DFT results

DD-r2SCAN gives a Ta interstitial (Taᵢ) in 4H-silicon carbide (total magnetization (μB): 1 for q = 0, 0 for q = -1) (remark: such values missed their lab check) an emission width at 0 K (hole capture at charge -1) of 0.40 eV. r2SCAN (VASP) gives Sb on Si's site at the I3 (T2) stacking fault on (0001) in Si (P63/mmc) (charge +1, relative to its site in the bulk) (remark: not checked against measurements) a site energy (1.2 Å from the fault's middle, in hexagonal stacking) of -0.007 eV, a site energy (2.0 Å from the fault's middle, in cubic stacking) of 0.041 eV, a site energy (4.3 Å from the fault's middle, in cubic stacking) of 0.041 eV, a site energy (5.1 Å from the fault's middle, in hexagonal stacking) of -0.002 eV and a site energy (13.8 Å from the fault's middle, in hexagonal stacking) of -0.001 eV. r2SCAN with semicore states predicts that a Zn atom (bonded to 4 O at 1.88 to 2.07 Å) in amorphous In-Ga-Zn-O (In:Ga:Zn = 1:1:4) (undefected host, quenched structure no. 2) (remark: such values missed their lab check; a learned potential made the glass) has a quadrupole coupling C_Q of ⁶⁷Zn of 21.2 MHz. rev-vdW-DF2 gives the reaction Mo(N(CH3)2)3(NH2)* → Mo(N(CH3)2)3(NH)* + H* on Mo/N-terminated β-Mo2N(001) a N-H distance in the transition state (breaking bond) of 1.39 Å, a magnitude of the transition state's imaginary frequency (rigid slab) of 1278 cm-1, a net Bader charge on the adsorbate in the transition state of -0.88 e and a zero-point correction to the forward barrier of -0.20 eV. harmonic transition-state theory on optB88-vdW//rev-vdW-DF2 gives CHNH(a) → CH(a) + NH(a), Al₃Sc(111), Al/Sc termination (remark: the same calculation in rev-vdW-DF2 missed its lab check on barriers) a log10 of the forward rate constant in s⁻¹ (200 °C) of 6.6, a log10 of the forward rate constant in s⁻¹ (300 °C) of 7.8, a log10 of the forward rate constant in s⁻¹ (400 °C) of 8.6 and a log10 of the backward rate constant in s⁻¹ (300 °C, per site at unit coverages) of -1.0. r2SCAN ΔSCF on r2SCAN+rVV10 geometries predicts that a C atom (in C2H6Al; bonded to 3 H and Al, and to Al of the surface) of reacted AlMe3 (split into C2H6Al (on Al and O) and CH3 (on Al)) on bare amorphous Al2O3 (coverage 0.90 per nm²) (remark: not checked against measurements; one small patch, and a learned potential made the glass; other products may be lower) has a core-level C 1s binding-energy shift (relative to C bonded to 3 H and Al in gaseous AlMe3) of 1.15 eV, an initial-state part of the C 1s shift (relative to C bonded to 3 H and Al in gaseous AlMe3) of 2.06 eV and a final-state (screening) part of the C 1s shift (relative to C bonded to 3 H and Al in gaseous AlMe3) of -0.91 eV. rev-vdW-DF2//r2SCAN+rVV10 gives the reaction Cu* + SiF4(g) → [1 Si in Cu's place, with 3 F adsorbed]* + CuF(g) at a top Cu atom (originally bonded to 1 O) on bare Cu2O(111) (1.24 nm² cell) (remark: not checked against measurements; a state may be metastable; another spin state is close in energy; its electronic state is in doubt; the new atom lies far from the old one's site) a reaction energy of the conversion of 2.45 eV. r2SCAN gives a Si dopant on a F site (SiF) in rutile magnesium fluoride (#136) a distance from the Si atom to its nearest neighbour, F (charge +3) of 1.69 Å, a displacement of the Si atom from the lattice site (charge +3) of 1.39 Å, a distance from the Si atom to its nearest neighbour, F (charge +2) of 1.75 Å, a displacement of the Si atom from the lattice site (charge +2) of 1.15 Å, a distance from the Si atom to its nearest neighbour, F (charge 0) of 2.31 Å and a displacement of the Si atom from the lattice site (charge 0) of 0.67 Å.